Relaxed structures from a DFT study of SiH2I2 adsorbed on Si-terminated Mo3Si(110) precovered with 7.4 Br per nm²

They can include metastable forms and reference structures, such as a clean host or a free molecule. Learned potentials proposed many of the starting structures, and made any amorphous part.

A slab (Br10H2I2Mo48Si25), relaxed in rev-vdW-DF2 with the first 32 atoms held:
87
Lattice="11.9807 0 0 -3.9936 11.2955 0 0 0 27.5" pbc="T T F"
Si 5.99 0 6
Si 9.984 1.412 6
Si 1.997 2.824 6
Si 5.99 4.236 6
Si -1.997 5.648 6
Si 1.997 7.06 6
Si 5.99 8.472 6
Si -1.997 9.884 6
Mo 0.499 0.706 6.865
Mo 3.494 0.706 6.865
Mo -0.499 3.53 6.865
Mo 8.486 3.53 6.865
Mo 4.493 6.354 6.865
Mo 7.488 6.354 6.865
Mo 0.499 9.178 6.865
Mo 3.494 9.178 6.865
Mo 7.987 0.706 7.729
Mo 5.99 2.118 7.729
Mo 3.994 3.53 7.729
Mo 1.997 4.942 7.729
Mo 0 6.354 7.729
Mo -1.997 7.766 7.729
Mo 7.987 9.178 7.729
Mo 5.99 10.589 7.729
Mo 1.498 2.118 8.594
Mo 10.483 2.118 8.594
Mo 6.489 4.942 8.594
Mo 9.485 4.942 8.594
Mo 2.496 7.766 8.594
Mo 5.491 7.766 8.594
Mo -1.498 10.589 8.594
Mo 1.498 10.589 8.594
Si 4.009 1.42 9.438
Si 7.985 2.817 9.421
Si -0.015 4.249 9.421
Si 3.986 5.639 9.44
Si 7.99 7.05 9.442
Si -0.011 8.475 9.43
Si 4.002 9.886 9.429
Si -3.978 11.288 9.437
Mo 9.438 0.613 10.323
Mo 6.548 0.771 10.316
Mo 5.451 3.474 10.333
Mo 2.545 3.591 10.323
Mo 1.426 6.283 10.312
Mo 6.569 9.249 10.332
Mo -1.452 6.479 10.371
Mo -2.555 9.061 10.371
Mo 2.009 0.74 11.104
Mo 0.017 2.13 11.137
Mo 9.982 3.516 11.064
Mo 3.998 7.764 11.07
Mo 1.995 9.173 11.141
Mo -0.004 10.588 11.111
Mo 7.975 4.932 11.153
Mo 5.987 6.339 11.158
Mo 7.587 2.276 12.046
Mo 0.419 4.76 12.028
Mo 4.398 2.012 12.071
Mo 3.598 5.025 12.061
Mo 4.357 10.432 12.091
Mo 7.583 10.79 12.081
Mo 8.315 7.511 12.248
Mo -0.319 8.032 12.238
Si 6.044 0.028 12.705
Si 9.981 1.388 12.687
Si 9.98 5.597 12.664
Si 2.008 7.034 12.661
Si 5.97 8.469 12.673
Si -1.987 9.93 12.67
Si 2.059 2.874 12.853
Si 5.943 4.165 12.864
Br -0.761 4.856 14.509
Br -3.249 10.656 14.534
Br 4.869 0.834 14.592
Br 8.69 2.09 14.583
Br 3.07 6.198 14.567
Br 4.958 9.463 14.602
Br 8.287 7.306 14.758
Br -0.164 8.285 14.757
Br 1.839 2.649 15.145
Br 6.137 4.483 15.128
H 3.676 4.24 17.315
I 1.055 5.978 18.112
I 4.96 7.12 18.069
Si 3.387 5.255 18.361
H 3.566 4.717 19.733

A slab (Br10H2I2Mo48Si25), relaxed in rev-vdW-DF2 with the first 32 atoms held:
87
Lattice="11.9807 0 0 -3.9936 11.2955 0 0 0 27.5" pbc="T T F"
Si 5.99 0 6
Si 9.984 1.412 6
Si 1.997 2.824 6
Si 5.99 4.236 6
Si -1.997 5.648 6
Si 1.997 7.06 6
Si 5.99 8.472 6
Si -1.997 9.884 6
Mo 0.499 0.706 6.865
Mo 3.494 0.706 6.865
Mo -0.499 3.53 6.865
Mo 8.486 3.53 6.865
Mo 4.493 6.354 6.865
Mo 7.488 6.354 6.865
Mo 0.499 9.178 6.865
Mo 3.494 9.178 6.865
Mo 7.987 0.706 7.729
Mo 5.99 2.118 7.729
Mo 3.994 3.53 7.729
Mo 1.997 4.942 7.729
Mo 0 6.354 7.729
Mo -1.997 7.766 7.729
Mo 7.987 9.178 7.729
Mo 5.99 10.589 7.729
Mo 1.498 2.118 8.594
Mo 10.483 2.118 8.594
Mo 6.489 4.942 8.594
Mo 9.485 4.942 8.594
Mo 2.496 7.766 8.594
Mo 5.491 7.766 8.594
Mo -1.498 10.589 8.594
Mo 1.498 10.589 8.594
Si 4.001 1.412 9.421
Si 7.979 2.824 9.423
Si -0.02 4.244 9.433
Si 3.984 5.633 9.449
Si 7.994 7.058 9.428
Si -0.008 8.474 9.428
Si -3.974 11.286 9.433
Si 4.003 9.898 9.45
Mo 9.44 0.642 10.338
Mo 6.556 0.768 10.319
Mo 5.425 3.469 10.317
Mo 2.539 3.594 10.337
Mo 1.431 6.282 10.316
Mo 6.554 9.251 10.32
Mo -1.443 6.476 10.37
Mo -2.551 9.055 10.37
Mo 2.003 0.741 11.097
Mo -0.001 2.118 11.143
Mo 9.977 3.495 11.098
Mo 7.99 4.947 11.108
Mo 5.99 6.356 11.148
Mo 3.993 7.765 11.075
Mo 1.998 9.175 11.148
Mo -0.003 10.585 11.106
Mo 4.355 1.973 12.043
Mo 0.42 4.767 12.033
Mo 7.568 10.769 12.034
Mo 7.621 2.259 12.051
Mo 3.599 5.034 12.121
Mo 4.39 10.502 12.125
Mo 8.301 7.494 12.234
Mo -0.309 8.037 12.234
Si 6.058 0.032 12.71
Si 5.923 4.203 12.707
Si 9.979 5.601 12.659
Si 2.022 7.04 12.672
Si 5.969 8.483 12.672
Si -1.989 9.928 12.658
Si 9.952 1.376 12.857
Si 2.029 2.863 12.856
Br 4.746 0.835 14.52
Br 7.193 3.407 14.545
Br -0.738 4.927 14.506
Br -3.245 10.616 14.505
Br 3.042 6.147 14.61
Br 4.966 9.361 14.61
Br 8.184 7.213 14.754
Br -0.195 8.328 14.752
Br 10.143 1.611 15.15
Br 1.865 2.647 15.151
H 0.311 10.291 17.284
I 7.363 0.06 17.445
I 1.934 7.627 18.186
Si 1.446 10.03 18.208
H 1.13 10.425 19.605

A slab (Br10H2I2Mo48Si25), relaxed in rev-vdW-DF2 with the first 32 atoms held:
87
Lattice="11.9807 0 0 -3.9936 11.2955 0 0 0 27.5" pbc="T T F"
Si 5.99 0 6
Si 9.984 1.412 6
Si 1.997 2.824 6
Si 5.99 4.236 6
Si -1.997 5.648 6
Si 1.997 7.06 6
Si 5.99 8.472 6
Si -1.997 9.884 6
Mo 0.499 0.706 6.865
Mo 3.494 0.706 6.865
Mo -0.499 3.53 6.865
Mo 8.486 3.53 6.865
Mo 4.493 6.354 6.865
Mo 7.488 6.354 6.865
Mo 0.499 9.178 6.865
Mo 3.494 9.178 6.865
Mo 7.987 0.706 7.729
Mo 5.99 2.118 7.729
Mo 3.994 3.53 7.729
Mo 1.997 4.942 7.729
Mo 0 6.354 7.729
Mo -1.997 7.766 7.729
Mo 7.987 9.178 7.729
Mo 5.99 10.589 7.729
Mo 1.498 2.118 8.594
Mo 10.483 2.118 8.594
Mo 6.489 4.942 8.594
Mo 9.485 4.942 8.594
Mo 2.496 7.766 8.594
Mo 5.491 7.766 8.594
Mo -1.498 10.589 8.594
Mo 1.498 10.589 8.594
Si 7.977 2.809 9.442
Si 0.028 4.243 9.43
Si 3.994 5.64 9.428
Si 7.962 7.069 9.404
Si 0 8.462 9.445
Si 3.986 9.873 9.429
Si 7.99 11.282 9.443
Si 3.976 1.408 9.463
Mo 9.417 0.62 10.318
Mo 5.433 3.448 10.299
Mo 2.591 3.582 10.339
Mo 1.464 6.293 10.321
Mo -1.449 6.421 10.316
Mo -2.562 9.108 10.283
Mo 6.495 0.78 10.351
Mo 6.536 9.264 10.389
Mo -0.006 2.097 11.089
Mo 9.991 3.553 11.082
Mo 8.028 4.957 11.106
Mo 5.965 6.35 11.108
Mo 3.964 7.736 11.139
Mo 0.044 10.578 11.11
Mo 1.999 9.162 11.168
Mo 2.022 0.675 11.27
Mo 0.334 4.868 12.036
Mo 8.373 7.569 12.022
Mo 7.551 2.241 12.067
Mo -0.397 7.848 12.077
Mo 4.317 10.415 12.055
Mo 3.629 5.03 12.234
Mo 7.629 10.801 12.177
Mo 4.513 2.074 12.383
Si 10.006 1.437 12.641
Si 6.112 4.267 12.63
Si 1.893 2.994 12.67
Si 5.945 8.432 12.737
Si -2.073 9.692 12.663
Si -1.988 5.684 12.834
Si 5.986 -0.001 12.893
Si 1.948 7.001 12.856
Br 2.644 0.957 13.944
H 5.107 2.144 14.059
H 3.511 5.123 14.083
Si 4.297 3.694 14.41
Br 8.757 1.995 14.548
Br 0.56 3.804 14.496
Br 7.533 7.706 14.495
Br 4.64 9.571 14.515
Br -0.995 8.847 14.598
Br 7.719 11.108 14.729
Br 9.829 5.407 15.145
Br 2.105 7.201 15.158
Br 1.771 11.05 15.205
I 6.382 4.566 15.53
I 3.216 3.065 16.602

A slab (Br10H2I2Mo48Si25), relaxed in rev-vdW-DF2 with the first 32 atoms held:
87
Lattice="11.9807 0 0 -3.9936 11.2955 0 0 0 27.5" pbc="T T F"
Si 5.99 0 6
Si 9.984 1.412 6
Si 1.997 2.824 6
Si 5.99 4.236 6
Si -1.997 5.648 6
Si 1.997 7.06 6
Si 5.99 8.472 6
Si -1.997 9.884 6
Mo 0.499 0.706 6.865
Mo 3.494 0.706 6.865
Mo -0.499 3.53 6.865
Mo 8.486 3.53 6.865
Mo 4.493 6.354 6.865
Mo 7.488 6.354 6.865
Mo 0.499 9.178 6.865
Mo 3.494 9.178 6.865
Mo 7.987 0.706 7.729
Mo 5.99 2.118 7.729
Mo 3.994 3.53 7.729
Mo 1.997 4.942 7.729
Mo 0 6.354 7.729
Mo -1.997 7.766 7.729
Mo 7.987 9.178 7.729
Mo 5.99 10.589 7.729
Mo 1.498 2.118 8.594
Mo 10.483 2.118 8.594
Mo 6.489 4.942 8.594
Mo 9.485 4.942 8.594
Mo 2.496 7.766 8.594
Mo 5.491 7.766 8.594
Mo -1.498 10.589 8.594
Mo 1.498 10.589 8.594
Si 4.01 1.42 9.437
Si 7.984 2.817 9.421
Si -0.013 4.25 9.421
Si 3.985 5.639 9.439
Si 7.989 7.051 9.441
Si -0.01 8.475 9.43
Si 4.002 9.885 9.43
Si -3.979 11.288 9.435
Mo 9.437 0.613 10.325
Mo 6.547 0.77 10.318
Mo 5.451 3.475 10.333
Mo 2.545 3.592 10.324
Mo 1.426 6.284 10.314
Mo 6.57 9.252 10.336
Mo -1.452 6.477 10.367
Mo -2.555 9.061 10.37
Mo 2.01 0.74 11.102
Mo 0.016 2.13 11.135
Mo 9.982 3.516 11.062
Mo 3.995 7.763 11.072
Mo 1.994 9.172 11.148
Mo -0.003 10.587 11.112
Mo 7.975 4.931 11.152
Mo 5.984 6.334 11.155
Mo 7.586 2.278 12.046
Mo 0.418 4.759 12.028
Mo 4.397 2.014 12.069
Mo 3.596 5.026 12.064
Mo 4.361 10.433 12.092
Mo 7.593 10.802 12.08
Mo 8.319 7.506 12.24
Mo -0.328 8.02 12.235
Si 6.045 0.03 12.707
Si 9.982 1.394 12.686
Si 9.982 5.596 12.665
Si 2.005 7.033 12.667
Si 5.971 8.455 12.663
Si -1.983 9.93 12.667
Si 2.058 2.875 12.854
Si 5.941 4.166 12.869
Br -0.769 4.826 14.508
Br -3.24 10.655 14.533
Br 4.852 0.861 14.587
Br 8.683 2.08 14.577
Br 3.051 6.199 14.582
Br 5.047 9.473 14.598
Br 8.264 7.304 14.746
Br -0.248 8.238 14.761
Br 1.842 2.648 15.144
Br 6.124 4.475 15.135
H 2.361 9.51 15.734
Si 2.072 9.68 17.178
H 0.686 10.151 17.433
I 7.628 0.075 18.043
I 2.383 7.509 18.277

A slab (Br10H2I2Mo48Si25), relaxed in rev-vdW-DF2 with the first 32 atoms held:
87
Lattice="11.9807 0 0 -3.9936 11.2955 0 0 0 27.5" pbc="T T F"
Si 5.99 0 6
Si 9.984 1.412 6
Si 1.997 2.824 6
Si 5.99 4.236 6
Si -1.997 5.648 6
Si 1.997 7.06 6
Si 5.99 8.472 6
Si -1.997 9.884 6
Mo 0.499 0.706 6.865
Mo 3.494 0.706 6.865
Mo -0.499 3.53 6.865
Mo 8.486 3.53 6.865
Mo 4.493 6.354 6.865
Mo 7.488 6.354 6.865
Mo 0.499 9.178 6.865
Mo 3.494 9.178 6.865
Mo 7.987 0.706 7.729
Mo 5.99 2.118 7.729
Mo 3.994 3.53 7.729
Mo 1.997 4.942 7.729
Mo 0 6.354 7.729
Mo -1.997 7.766 7.729
Mo 7.987 9.178 7.729
Mo 5.99 10.589 7.729
Mo 1.498 2.118 8.594
Mo 10.483 2.118 8.594
Mo 6.489 4.942 8.594
Mo 9.485 4.942 8.594
Mo 2.496 7.766 8.594
Mo 5.491 7.766 8.594
Mo -1.498 10.589 8.594
Mo 1.498 10.589 8.594
Si 3.997 1.426 9.408
Si 7.976 2.825 9.407
Si 0.002 4.243 9.437
Si 3.998 5.626 9.44
Si 7.987 7.074 9.421
Si -0.015 8.476 9.403
Si 3.996 9.888 9.444
Si 7.988 11.275 9.476
Mo 9.48 0.625 10.34
Mo 6.563 0.795 10.328
Mo 1.47 6.283 10.329
Mo -1.44 6.445 10.304
Mo -2.58 9.11 10.345
Mo 6.517 9.229 10.35
Mo 5.414 3.447 10.373
Mo 2.543 3.598 10.374
Mo 1.993 0.736 11.132
Mo -0.011 2.118 11.122
Mo 9.975 3.495 11.101
Mo 7.996 4.958 11.076
Mo 5.994 6.383 11.138
Mo 3.965 7.734 11.147
Mo 1.998 9.147 11.086
Mo 0.016 10.602 11.058
Mo 7.667 2.313 12.016
Mo 0.423 4.849 12.043
Mo -0.336 7.959 12.002
Mo 4.437 10.465 12.042
Mo 4.319 1.847 12.121
Mo 8.365 7.585 12.149
Mo 3.611 5.108 12.167
Mo 7.61 10.632 12.311
Si 9.967 5.648 12.616
Si 1.992 11.253 12.641
Si 6.017 4.307 12.664
Si -1.983 9.941 12.672
Si 1.909 2.825 12.802
Si 5.935 8.501 12.831
Si 9.985 1.384 12.855
Si 1.948 7.037 12.862
H 11.543 0.276 13.808
Br -0.565 9.162 14.394
Br 7.254 3.458 14.47
Br -0.841 5.088 14.542
Br 3.262 10.7 14.518
Br 4.435 1.412 14.616
Br 3.98 4.819 14.64
Si 7.742 10.054 14.804
Br 5.13 7.92 14.907
Br 1.392 2.607 14.996
I 8.461 7.469 14.963
Br 9.958 1.731 15.179
Br 1.861 7.312 15.177
H 6.461 10.057 15.546
I -2.793 10.812 16.712
